monoclinic ordered In0.25Ga0.25Al0.5P0.5Sb0.5(010) (Cm), 4.1 Å thick film; GGA-PBEsol; surface energy: 0.44 J/m2
Au3Cu12Zn10Ag2 (C2), far pair; HISS (remark: doubtful: it includes the strain energy of another functional's geometry); interaction energy of the pair (negative for attraction): -0.061 eV
trigonal ordered Mg0.5Zn1.5RhSi (P3m1), V_Zn[0] defect (next to 4 Rh, 3 Si and 4 Zn), 32 atoms/cell; GGA-PBEsol; density of states within about 0.4 eV of the Fermi level: 0.323 states/eV per atom
orthorhombic Al2Ni2CoTi(010) (Cmmm), 6.2 Å thick film; GGA-PBEsol; density of states within about 0.2 eV of the Fermi level: 0.625 states/eV per atom
orthorhombic InSnAgSe3 (Cmcm), Cu_Sn defect, 1/6 substitution; r2SCAN+D3(BJ); calculated widest gap near the Fermi level: 0.597 eV; calculated gap between filled and empty levels: 0.000 eV
trigonal Cd2EuSb2(0001) (P-3m1), 14.9 Å thick film; GGA-PBEsol; work function: 3.79 eV
monoclinic ordered Sn0.3Ge0.3Si0.4 (Cm), As_Ge defect (next to 1 Ge, 1 Si and 2 Sn), 1/9 substitution; rev-vdW-DF2; calculated gap between filled and empty levels: 0.000 eV
tetragonal Cu4RuY5(101) (P4/mmm), 10.0 Å thick film; BEEF-vdW; work function: 3.57 eV